Calculations on LaTiSbO6 (P6322) with r2SCAN+U yield a compression modulus of 146 GPa.
With DFT (r2SCAN), we obtain for rhombohedral BiMg2Sc3S8 (R-3m) a total magnetic moment per atom of 0.00 Bohr magnetons per atom.
With DFT (r2SCAN), we obtain for the (100) surface plane of monoclinic NaGdMnTiO6 (Pc) a specific surface energy of 1.34 J/m^2.
With anisotropic Eliashberg theory in r2SCAN, we obtain for orthorhombic Ti2NbO (Cmmm) (spin-orbit: if heavy) an anisotropic Eliashberg Tc with the r2SCAN functional (incl. SOC correction, if any) of 0.0 K.
Calculations on orthorhombic WRuB4 (Pmma) with Meep, on r2SCAN yield a wire-grid PER at 248 nm of 39.0 dB and a 248 nm transmittance as a wire-grid polarizer of 42 %.
Calculations on orthorhombic CaNiCo2O6 (Pnma) with DFT (r2SCAN) yield an E_form of -1.64 eV atom⁻¹.
With Ziman's formula (on r2SCAN's electron-phonon coupling, with PBEsol's spin-orbit correction), we obtain for Th2ScH6 (Immm) (spin-orbit: if heavy) a relative increase in electron-phonon resistivity with temperature at 300 K in r²SCAN (spin-orbit correction included, if any) of 0.414 % per K.
Calculations on tetragonal Hf4NbTe2 (I4/mmm) with r2SCAN+rVV10 yield an atomic volume of 23.6 Å³/atom.
With DFT (r2SCAN), we obtain for tetragonal Pt4HgZn3 (P4/mmm) a density of 16.27 g cm⁻³, a decomposition energy (negative if stable) of 30 meV per atom, a cohesive energy of the solid of 3.91 eV atom⁻¹ and an electronic DOS g(E_F) of 0.23 per eV per atom.
With DFT (r2SCAN), we obtain for orthorhombic calcium monocarbide (CaC) (Immm) a compression modulus of 66 GPa.
Calculations on BaSe2 (Cmce) with HSE06+D3 yield a calculated bandgap of 2.29 eV.
Calculations on rhombohedral NaTa3Ir3CuSnGeSb2 (R3m) with DFT (r2SCAN) yield a density of 11.05 g cm⁻³, a decomposition energy (negative if stable) of 96 meV per atom, a cohesive energy of the solid of 5.63 eV atom⁻¹ and an electronic DOS g(E_F) of 0.21 per eV per atom.